{"compound": "Fe₂MnSnN", "space_group": "P4/mmm", "method": "r2SCAN", "remark": "doubtful", "C13 [GPa]": 71.62, "C33 [GPa]": 148.1, "C44 [GPa]": 20.49, "polycrystalline Poisson's ratio ν (Hill average)": 0.343}